Simulation summary

optB88-vdW//rev-vdW-DF2 gives Al(C2H5)2(acac) adsorbed on Al/Co-terminated CoAl(110) (acac: acetylacetonate) (remark: the same calculation in rev-vdW-DF2 missed its lab check on binding energies; the program warned about an electronic state) a Gibbs adsorption energy within the harmonic approximation at 200 °C and 10 Pa of -0.30 eV, a Gibbs adsorption energy within the harmonic approximation at 300 °C and 10 Pa of 0.05 eV and a Gibbs adsorption energy within the harmonic approximation at 400 °C and 10 Pa of 0.40 eV.
optB88-vdW//rev-vdW-DF2 predicts that the H$_2$ adsorbate on the Si termination of hexagonal MoSi$_2$(10$\bar{1}$1) (remark: the same calculation in rev-vdW-DF2 missed its lab check on binding energies) has a Gibbs adsorption energy within the harmonic approximation at 200 °C and 10 Pa of 0.60 eV, a Gibbs adsorption energy within the harmonic approximation at 300 °C and 10 Pa of 0.73 eV and a Gibbs adsorption energy within the harmonic approximation at 400 °C and 10 Pa of 0.86 eV.
r²SCAN+rVV10//rev-vdW-DF2 gives Al(N(CH3)2)(CH3)2 adsorbed on Mo(111) (remark: the same calculation in rev-vdW-DF2 missed its lab check on binding energies) a Gibbs adsorption energy within the harmonic approximation at 200 °C and 10 Pa of -2.59 eV, a Gibbs adsorption energy within the harmonic approximation at 300 °C and 10 Pa of -2.28 eV and a Gibbs adsorption energy within the harmonic approximation at 400 °C and 10 Pa of -1.97 eV.
RPBE//rev-vdW-DF2 gives CH$_3$ on the Si-terminated (10$\bar{1}$2) surface of NbSi$_2$ (remark: the same calculation in rev-vdW-DF2 missed its lab check on binding energies) a Gibbs adsorption energy within the harmonic approximation at 200 °C and 10 Pa of -0.76 eV, a Gibbs adsorption energy within the harmonic approximation at 300 °C and 10 Pa of -0.51 eV and a Gibbs adsorption energy within the harmonic approximation at 400 °C and 10 Pa of -0.26 eV.
r²SCAN+rVV10//rev-vdW-DF2 predicts that HCN on Co/Si-terminated CoSi$_2$(110) (remark: the same calculation in rev-vdW-DF2 missed its lab check on binding energies) has a Gibbs adsorption energy within the harmonic approximation at 200 °C and 10 Pa of -0.48 eV, a Gibbs adsorption energy within the harmonic approximation at 300 °C and 10 Pa of -0.22 eV and a Gibbs adsorption energy within the harmonic approximation at 400 °C and 10 Pa of 0.04 eV.
r²SCAN+rVV10//rev-vdW-DF2 predicts that adsorbed HCN on Ni–Si-terminated NiSi(010) (lattice constants ordered b < a < c) (remark: the same calculation in rev-vdW-DF2 missed its lab check on binding energies) has a Gibbs adsorption energy within the harmonic approximation at 200 °C and 10 Pa of -0.82 eV, a Gibbs adsorption energy within the harmonic approximation at 300 °C and 10 Pa of -0.56 eV and a Gibbs adsorption energy within the harmonic approximation at 400 °C and 10 Pa of -0.31 eV.
optB88-vdW//rev-vdW-DF2 gives SiF4 adsorbed on Ir(211) (remark: the same calculation in rev-vdW-DF2 missed its lab check on binding energies) a Gibbs adsorption energy within the harmonic approximation at 200 °C and 10 Pa of 0.74 eV, a Gibbs adsorption energy within the harmonic approximation at 300 °C and 10 Pa of 0.95 eV and a Gibbs adsorption energy within the harmonic approximation at 400 °C and 10 Pa of 1.15 eV.
optB88-vdW//rev-vdW-DF2 gives CH$_3$CCH adsorbate on the silicon-terminated (111) face of TiSi$_2$ in the C54 structure (remark: the same calculation in rev-vdW-DF2 missed its lab check on binding energies) a Gibbs adsorption energy within the harmonic approximation at 200 °C and 10 Pa of -0.99 eV, a Gibbs adsorption energy within the harmonic approximation at 300 °C and 10 Pa of -0.72 eV and a Gibbs adsorption energy within the harmonic approximation at 400 °C and 10 Pa of -0.45 eV.
optB88-vdW//rev-vdW-DF2 predicts that the Al(CH$_3$CH(CH$_3$)O)(CH$_3$)$_2$ surface species on γ-TiAl(110) cut so that Al forms the outermost layer (remark: the same calculation in rev-vdW-DF2 missed its lab check on binding energies) has a Gibbs adsorption energy within the harmonic approximation at 200 °C and 10 Pa of -0.41 eV, a Gibbs adsorption energy within the harmonic approximation at 300 °C and 10 Pa of -0.10 eV and a Gibbs adsorption energy within the harmonic approximation at 400 °C and 10 Pa of 0.21 eV.
optB88-vdW//rev-vdW-DF2 gives C$_2$H$_2$ on the Al-terminated (110) surface of Al$_3$Ta (remark: the same calculation in rev-vdW-DF2 missed its lab check on binding energies) a Gibbs adsorption energy within the harmonic approximation at 200 °C and 10 Pa of -0.50 eV, a Gibbs adsorption energy within the harmonic approximation at 300 °C and 10 Pa of -0.24 eV and a Gibbs adsorption energy within the harmonic approximation at 400 °C and 10 Pa of 0.02 eV.
r²SCAN+rVV10//rev-vdW-DF2 predicts that N(CH$_3$)$_3$_ads on ruthenium (0001) (remark: the same calculation in rev-vdW-DF2 missed its lab check on binding energies) has a Gibbs adsorption energy within the harmonic approximation at 200 °C and 10 Pa of -0.27 eV, a Gibbs adsorption energy within the harmonic approximation at 300 °C and 10 Pa of -0.01 eV and a Gibbs adsorption energy within the harmonic approximation at 400 °C and 10 Pa of 0.24 eV.
optB88-vdW//rev-vdW-DF2 gives AlCl3 adsorbed on the Rh(211) surface (remark: the same calculation in rev-vdW-DF2 missed its lab check on binding energies; some starts fell apart, so it may be short-lived) a Gibbs adsorption energy within the harmonic approximation at 200 °C and 10 Pa of -1.68 eV, a Gibbs adsorption energy within the harmonic approximation at 300 °C and 10 Pa of -1.43 eV and a Gibbs adsorption energy within the harmonic approximation at 400 °C and 10 Pa of -1.18 eV.
RPBE//rev-vdW-DF2 gives CO_ads on cobalt (0001) (remark: the same calculation in rev-vdW-DF2 missed its lab check on binding energies) a Gibbs adsorption energy within the harmonic approximation at 200 °C and 10 Pa of -0.09 eV, a Gibbs adsorption energy within the harmonic approximation at 300 °C and 10 Pa of 0.13 eV and a Gibbs adsorption energy within the harmonic approximation at 400 °C and 10 Pa of 0.36 eV.
rev-vdW-DF2 gives CH3C(CH2)NH2 adsorbed on Al/Ni-terminated NiAl(110) (remark: this method missed its lab check on binding energies) a Gibbs adsorption energy within the harmonic approximation at 200 °C and 10 Pa of 0.37 eV, a Gibbs adsorption energy within the harmonic approximation at 300 °C and 10 Pa of 0.62 eV and a Gibbs adsorption energy within the harmonic approximation at 400 °C and 10 Pa of 0.87 eV.
r²SCAN+rVV10//rev-vdW-DF2 predicts that CH$_4$_ads on tungsten (110) (remark: the same calculation in rev-vdW-DF2 missed its lab check on binding energies) has a Gibbs adsorption energy within the harmonic approximation at 200 °C and 10 Pa of 0.62 eV, a Gibbs adsorption energy within the harmonic approximation at 300 °C and 10 Pa of 0.77 eV and a Gibbs adsorption energy within the harmonic approximation at 400 °C and 10 Pa of 0.91 eV.
optB88-vdW//rev-vdW-DF2 gives AlH2(Me-amd) adsorbed on Al-terminated θ-CuAl2(001) (Me-amd: N,N'-dimethylacetamidinate) (remark: the same calculation in rev-vdW-DF2 missed its lab check on binding energies) a Gibbs adsorption energy within the harmonic approximation at 200 °C and 10 Pa of -0.50 eV, a Gibbs adsorption energy within the harmonic approximation at 300 °C and 10 Pa of -0.15 eV and a Gibbs adsorption energy within the harmonic approximation at 400 °C and 10 Pa of 0.20 eV.
optB88-vdW//rev-vdW-DF2 gives HF adsorbed on Mo/N-terminated β-Mo2N(001) (remark: the same calculation in rev-vdW-DF2 missed its lab check on binding energies) a Gibbs adsorption energy within the harmonic approximation at 200 °C and 10 Pa of 0.49 eV, a Gibbs adsorption energy within the harmonic approximation at 300 °C and 10 Pa of 0.70 eV and a Gibbs adsorption energy within the harmonic approximation at 400 °C and 10 Pa of 0.90 eV.
optB88-vdW//rev-vdW-DF2 predicts that AlH(CH$_3$)$_2$ on the Al-terminated (110) surface of Al$_3$Ti (remark: the same calculation in rev-vdW-DF2 missed its lab check on binding energies; some starts fell apart, so it may be short-lived) has a Gibbs adsorption energy within the harmonic approximation at 200 °C and 10 Pa of -0.06 eV, a Gibbs adsorption energy within the harmonic approximation at 300 °C and 10 Pa of 0.21 eV and a Gibbs adsorption energy within the harmonic approximation at 400 °C and 10 Pa of 0.48 eV.
optB88-vdW//rev-vdW-DF2 predicts that Al(CH$_3$)ClF on the Al-terminated (100) surface of RuAl (remark: the same calculation in rev-vdW-DF2 missed its lab check on binding energies) has a Gibbs adsorption energy within the harmonic approximation at 200 °C and 10 Pa of -0.97 eV, a Gibbs adsorption energy within the harmonic approximation at 300 °C and 10 Pa of -0.68 eV and a Gibbs adsorption energy within the harmonic approximation at 400 °C and 10 Pa of -0.40 eV.